LAK on r2SCAN geometries predicts that a Ga atom (bonded to 4 O; 2.12 Å from the defect) at an O vacancy (charge +2; the missing O was bonded to 3 Ga; nearest metals Ga at 2.1 Å, Ga at 2.6 Å, Ga at 2.7 Å, Ga at 2.9 Å and Ga at 3.8 Å) in amorphous Ga-Zn oxide (Ga:Zn = 5:1) (remark: such values missed their lab check; a learned potential made the glass; includes a lasting rearrangement of the glass; the sign means little, as η is near 1) has a C_Q(⁷¹Ga) of 49.7 MHz.
HSE06 on r2SCAN geometries gives a Ga atom (bonded to 4 O; 3.64 Å from the defect) at interstitial H (charge +1; as a hydroxyl; nearest metals Ga at 2.3 Å, In at 2.6 Å, In at 2.8 Å, Ga at 3.1 Å and In at 3.2 Å) in amorphous In-Ga-Zn oxide (In:Ga:Zn = 2:1:1) (remark: such values missed their lab check; a learned potential made the glass; includes a lasting rearrangement of the glass) a C_Q(⁷¹Ga) of 16.3 MHz.
r2SCAN+rVV10//rev-vdW-DF2 gives the reaction Al(CH3)F2* → AlF2* + CH3* on Al-terminated NiAl(100) (remark: this method puts whole depositions too far uphill) a ΔE of reaction with adsorbates at infinite separation of 0.27 eV.
r2SCAN+rVV10 gives a C atom (in C7H12NOZr; bonded to H, 2 C and Zr; one of 5 alike) of the adsorbed product of the step O-Zr(C5H5)(NMe2)2* + H2O → O-Zr(C5H5)(NMe2)(OH)* + HNMe2 (earlier: ZrCp(NMe2)3 binds at O-H and loses NMe2 as HNMe2) on surface-hydroxylated m-HfO₂(1̄11) (2.3 OH_t and 2.3 OH_br per nm²) (adsorbed at an areal density of 0.76/nm²) (remark: the product may have lower forms) a d_C-H of 1.08 Å, a smallest bond length d(C–C) of 1.41 Å, a longest C–C bond length of 1.42 Å, a d_C-Zr of 2.59 Å and a height above the topmost non-hydrogen atom of the adsorbate-free surface of 3.4 Å.
HSE06 hybrid DFT predicts that the complex formed by nitrogen substituting for oxygen and nitrogen substituting for oxygen in hexagonal germanium dioxide (charge -1, spin 1/2, about C1 symmetry, nucleus: N with 2 Ge at 1.75 Å, part of the defect, 2.83 Å from the atom with the most spin) (remark: this charge is never the stable one) has an atomic p spin population ρ_p (PAW sphere) of 0.065 electrons.
harmonic transition-state theory on RPBE//rev-vdW-DF2 gives *AlHF → *AlH + *F on the Al/Ru-terminated RuAl(110) facet a log10 k_f(200 °C) in s⁻¹ of -4.4, a log10 k_f(300 °C) in s⁻¹ of -1.3, a log10 k_f(400 °C) in s⁻¹ of 0.8 and a common logarithm of the rate constant of the back reaction in s⁻¹ per site, at 300 °C and unit coverages of 13.1.
ωB97X-D3(BJ) predicts that the gas-phase ligand exchange RuHCl(CO)3 + SiH4 → RuH2(CO)3 + SiH3Cl has an entropy of the singlet transition state relative to the separated reactants at 298 K and 1 bar of -156.8 J/(mol K) and a change in zero-point energy on going from the free reactants to the singlet transition state of 7.6 kJ/mol.
r2SCAN ΔSCF on r2SCAN+rVV10 geometries predicts that a surface Cl atom (bonded to Si, and to C of the adsorbate; 0.1 Å above the adsorbate-free surface's top heavy atom) beside intact adsorbed CH2 on dimerized Si(100) (2×1) with a monolayer of Cl, one on each dimer atom (adsorbed at an areal density of 0.85/nm²) (remark: at best metastable, as a reacted form is lower) has an E_B(Cl 2p3/2) (adsorbate-free surface E_vac = 0, calibrated to one experimental line) of 206.20 eV.
RPBE//r2SCAN+rVV10 predicts that the etch step (*O)SiF3 + H(g) → *O• + SiHF3(g) (H• breaking the last Si-O back bond, from the Si side; once the site has reacted with 1 HF) on α-quartz SiO2(0001) with 9.7 F per nm² (1.44 nm² cell) (remark: r2SCAN+rVV10 missed its lab check on barriers; a lower path may exist; semilocal DFT tends to lower or remove radicals' barriers) has a reaction barrier measured from the adsorbed initial state of 1.86 eV, a relative TS energy (separated reactants = 0) of 1.89 eV, a backward barrier from the surface-bound products of 0.72 eV and an overall activation energy (maximum energy rise from any state to any later state, desorption included) of 1.89 eV.
RPBE//rev-vdW-DF2 predicts that the reaction MoCp2Cl2* + H* → MoCpCl2* + CpH* on Mo(110) precovered with 11.4 H per nm² (supercell area of 1.75 nm²) (remark: an adsorbed state may be short-lived; only an estimate, as no saddle converged) has an energy barrier measured from the isolated adsorbed reactants of 1.38 eV.
HSE06 on r2SCAN geometries gives Se replacing N at a screw-type threading dislocation with a c-type Burgers vector in GaN (gallium nitride) (#186) ([0001] Burgers vector, [0001] line, energetically preferred core among those found, defect–defect distance along the line 10.4 Å) (remark: the same calculation in r2SCAN missed its lab check in Si) a dislocation binding energy of the defect with charge +1, positive if attractive of 2.20 eV.
HSE06 hybrid DFT gives an O vacancy with added N near the interface of monoclinic HfO₂(001) on amorphous SiO₂ (z = 1.5 Å into m-HfO₂, with z = 0 at interface 1) (remark: one site in one model; a lower state of another sort isn't counted; includes a wider rearrangement of the stack; not checked against measurements) a binding energy (positive if bound) relative to a free N atom (Fermi level at the VBM of monoclinic HfO2) of 5.55 eV.
HSE06-D3(BJ)//r2SCAN+rVV10 with a ωB97M-V cluster correction predicts that the etch step (*Ge)SiH3 + HF(g) → *GeH + SiH3F(g) (HF breaking the last Si-Ge back bond) on slab of Ge(111) whose top-layer atoms are each capped with one H (cell area 1.25 nm²) (remark: r2SCAN+rVV10 missed its lab check on barriers) has a reaction barrier measured from the adsorbed initial state of 1.65 eV, a relative TS energy (separated reactants = 0) of 1.50 eV and a backward barrier from the surface-bound products of 2.46 eV.
r2SCAN ΔSCF on r2SCAN+rVV10 geometries predicts that a surface Si atom (bonded to 3 N, and to N of the adsorbate; 0.4 Å above the adsorbate-free surface's top heavy atom; Si-N 1.67 to 1.77 Å, Si-adsorbate N 1.81 Å) beside reacted Hf(NMe2)4 (split into C6H17HfN3 (on N and Si), H (on N) and C2H6N (on Si)) on bare β-Si3N4(10-10) (coverage 0.76 per nm²) (remark: its lab check passed, but had no case like this; other products may be lower) has an E_B(Si 2p3/2) (adsorbate-free surface E_vac = 0, calibrated to one experimental line) of 108.40 eV, a XPS chemical shift of Si 2p3/2 from the substrate component of 1.01 eV, an initial-state component of the Si 2p3/2 binding energy shift with respect to the substrate line of 1.05 eV and a ΔBE_final(Si 2p3/2) vs. substrate peak of -0.04 eV.
harmonic transition-state theory on rev-vdW-DF2 predicts that the reaction Ti(C6H6)* → Ti* + C6H6* on Si/Ti-terminated C54-TiSi2(131) (axes a < b < c) (remark: this method missed its lab check on barriers; a much lower path may exist; only an estimate, as no saddle converged) has a log10 k_f(200 °C) in s⁻¹ of -4.6, a log10 k_f(300 °C) in s⁻¹ of -1.4, a log10 k_f(400 °C) in s⁻¹ of 0.8 and a common logarithm of the rate constant of the back reaction in s⁻¹ per site, at 300 °C and unit coverages of 7.4.
harmonic transition-state theory on RPBE//rev-vdW-DF2 gives Si₃H₈* → SiH₃SiH₂SiH₂* + H* on the Si-terminated Mo₃Si(110) surface with 3.7 PF₃/nm² preadsorbed (supercell area of 1.35 nm²) (remark: the layer rearranges into a higher form than its reference, and a lower one may exist; the reactant is unbound in this method, so this means little) a log10 k_f(200 °C) in s⁻¹ of 12.3, a log10 k_f(300 °C) in s⁻¹ of 12.5 and a log10 k_f(400 °C) in s⁻¹ of 12.6.
r2SCAN meta-GGA predicts that a free-standing 1.47 nm thick (0001) film of Ta2N (P-3m1) (9 atomic layers, both faces Ta-terminated and cut 1.26 Å above the next N layer, 300 K, current along [11-20], by projection on atomic spheres) has a fraction of the ballistic conductance carried by layer 1 from the top (Ta) of 15.0 %, a fraction of the ballistic conductance carried by layer 2 from the top (N) of 2.1 %, a fraction of the ballistic conductance carried by layer 3 from the top (Ta) of 15.7 %, a fraction of the ballistic conductance carried by layer 4 from the top (Ta) of 16.2 % and a fraction of the ballistic conductance carried by layer 5 from the top (N) of 1.8 %.
PBE0-D3(BJ)//ωB97X-D3(BJ) predicts that the gas-phase protolysis Ru(CH2CHCH2)2(cod) + CH3OH → Ru(CH2CHCH2)(CH3O)(cod) + CH3CHCH2 (cod: 1,5-cyclooctadiene) (remark: the same calculation in ωB97M-V missed its lab check on activation energies) has an enthalpic barrier at 298 K from infinitely separated reactants along the singlet reaction path of 79.3 kJ/mol.
rev-vdW-DF2 predicts that an ordered monolayer of the aminosilane C10H17NSi (O-H* + R-SiMe2(NMe2) → O-SiMe2R* + HNMe2, R = phenyl) on OH-terminated 4H-SiC(0001), one OH per outermost Si atom (2.04 molecules per square nanometre, with 1 in the computational cell) (remark: not checked against measurements; on the hexagonally stacked one of this polytype's two terraces; the reference surface relaxed to a lower form) has a monolayer formation energy per molecule from the uncoated substrate and the vapor (negative values favorable) of -0.48 eV and an energy change per unit area on reaction of the gas with the uncoated surface (negative if energy is released) of -1.0 eV/nm².
r2SCAN meta-GGA gives an O atom (bonded to 1 Ga and 2 Zn; 3.72 Å from the defect) at an O vacancy with one H 3.2 Å away (charge -1; as H on metal; the missing O was bonded to 3 In and 1 Ga; the metals nearest to the vacant site are Zn at 1.4 Å, In at 1.8 Å, In at 2.3 Å, Ga at 3.0 Å and Ga at 3.5 Å) in InGaZnO₄ in a low-density amorphous state at 5.53 g/cm³ (remark: such values missed their lab check; a learned potential made the glass; metals trap two of the electrons, and in HSE06 such forms are almost never as stable as charge +1; includes a lasting rearrangement of the glass) a nuclear quadrupole coupling constant C_Q of ¹⁷O of 5.34 MHz and an electric field gradient asymmetry parameter of 0.31.
ωB97X-D3(BJ) gives the gas-phase oxidative addition Rh(EtCp)(CO) + SiH2Cl2 → Rh(SiH2Cl)(EtCp)Cl(CO) a net charge on the Rh atom in reactant 1 by Hirshfeld partitioning of 0.21 e, a r(Si-Cl) for the reacting bond of reactant 2 of 2.04 Å, a Si–Cl Mayer bond order in the second reactant (reacting bond) of 1.18 and a charge on the silicon centre in the second reactant by Hirshfeld partitioning of 0.35 e.
r2SCAN+rVV10 on rev-vdW-DF2 geometries predicts that an ordered monolayer of the carboxylic acid C12H22O2 (R-COOH → RCOO* + ½ H2, R = undec-10-enyl) on bare Cu(100) (4.51 molecules per nm², 2 per cell) (remark: not checked against measurements) has a monolayer formation energy per molecule from the uncoated substrate and the vapor (negative values favorable) of -2.01 eV and a bare-substrate work function of 4.65 eV.
B3LYP-D4/C-PCM gives the third intermediate in the aqueous cleavage of the Ti-N bond of Ti(OOH)(OH)2-NHTi(OH)3 (a cluster model of titanium nitride in peroxide) by H2O2 (keeping its O-O bond) (3 further explicit waters, etchant at 1 mol/L, a path on which the metal first binds the new group; at this point: with the bond whole and a new group other than water on the metal) a distance between the central Ti and the leaving N of 2.154 Å.
r2SCAN meta-GGA predicts that the complex formed by interstitial oxygen and silicon substituting for hafnium in HfZrO₄ (HZO) (#7) (polar orthorhombic phase, Hf and Zr in alternate (001) planes, charge +2, at a 4-fold site of O, C1 symmetry, atom: the defect's O with the longer distance to its nearest O, with 1 O, 2 Hf and 1 Zr as neighbours) has an Einstein frequency along the stiffest axis (all other atoms fixed) of 681 cm-1, a single-atom vibrational frequency along the axis of intermediate stiffness with all other atoms frozen of 442 cm-1 and a lowest vibrational wavenumber from the single-atom partial Hessian (all other atoms frozen) of 400 cm-1.
r2SCAN+rVV10 predicts that an O atom (bonded to C; accepting an H bond from O) of intact adsorbed RuCpEt(CO)2 on hydroxylated (1̄11) face of monoclinic-phase ZrO₂ bearing 4.5 bridging OH groups per square nanometer (adsorbed at an areal density of 0.75/nm²) has a d_O-C of 1.16 Å, a H-to-acceptor distance in the hydrogen bond received from oxygen of 1.92 Å and a height above the topmost non-hydrogen atom of the adsorbate-free surface of 1.0 Å.
r2SCAN+rVV10 predicts that a shorted capacitor of polar (Pca21) Hf0.5Zr0.5O2 (001) between V(111) electrodes (8 cation planes thick, ordered alloy, bcc V strained to fit the film, abrupt single-domain model, polarization counted from cubic fluorite) (remark: not checked against measurements; an electrode reconstructed) has an out-of-plane electric field in the film (negative when opposite to the polarization) of 1.2 MV/cm.
binary-encounter-Bethe (BEB) theory on G0W0 levels//ωB97X-D3(BJ) predicts that gaseous AlH2(OMe) (name: dihydrido(methoxo)aluminium) (remark: not checked against measurements) has a total electron impact ionisation cross-section at 12 eV of 0.186 Å², a total electron impact ionisation cross-section at 15 eV of 1.11 Å², a total electron impact ionisation cross-section at 20 eV of 3.11 Å², a total electron impact ionisation cross-section at 30 eV of 5.89 Å², a total electron impact ionisation cross-section at 50 eV of 8.06 Å² and a total electron impact ionisation cross-section at 70 eV of 8.49 Å².
LAK on r2SCAN geometries predicts that an O atom (bonded to 3 Ga; 2.76 Å from the defect) at an O vacancy holding one H (charge -1; as H on metal; the missing O was bonded to 3 Ga; nearest metals Ga at 1.9 Å, Ga at 2.1 Å, Ga at 2.4 Å, Ga at 2.7 Å and Ga at 3.4 Å) in amorphous In-Ga-O with In:Ga = 1:2 (remark: such values missed their lab check; a learned potential made the glass; it may ionize in a larger cell; metals trap two of the electrons, and in HSE06 such forms are almost never as stable as charge +1) has a nuclear quadrupole coupling constant C_Q of ¹⁷O of 4.49 MHz.
r2SCAN with semicore states gives an O atom (bonded to 3 In at 2.09 to 2.16 Å) in amorphous In-Ga oxide (In:Ga = 2:1) (defect-free, quenched sample 3) (remark: such values missed their lab check; a learned potential made the glass) a nuclear quadrupole coupling constant C_Q of ¹⁷O of 4.65 MHz.
HSE06 on r2SCAN geometries gives an In atom (neighbours O at 2.07, 2.14, 2.14, 2.17 and 2.26 Å; nearest metal In at 3.25 Å; 2.89 Å from the defect) at interstitial H (charge +1; as a hydroxyl; nearest metals Ga at 2.7 Å, In at 2.7 Å, In at 2.8 Å, In at 2.9 Å and In at 3.0 Å) in non-crystalline In–Ga–Zn oxide with [In]:[Ga]:[Zn] = 4:1:1 (remark: such values missed their lab check, which had only other elements; a learned potential made the glass; includes a lasting rearrangement of the glass) a ¹¹⁵In C_Q of -274 MHz and an electric field gradient asymmetry parameter of 0.79.
r2SCAN meta-GGA gives Al(Si) Σ11 (332)/[11̄0] symmetric tilt grain boundary, fcc Al host with Si at the boundary (solute swapped for an Al atom 1.7 Å from the plane of the boundary, one per 1.12 nm² of boundary area) (remark: this method missed its lab check) a ΔE_seg (bulk Al substitutional reference, negative = exothermic segregation) of -0.05 eV.
transition-state theory on r2SCAN+rVV10 gives one H2O molecule in borosilicate glass with four B to 15 Si (modelled as Si30B8O72) (at one cell's bottleneck, in a ring of 8 Si, 2 B and 10 O atoms, centred 2.24 Å from the nearest atom of the undisturbed glass, closest contact H to O 2.07 Å) (remark: not checked against measurements; the glass is a bond-switching model; may hold only below about 10^5 Pa; uncertain by an order of magnitude or more; a real film may be far more permeable) a common logarithm of that cell's permeation coefficient in mol/(m s Pa) for a dilute gas at 25 °C of -12.8.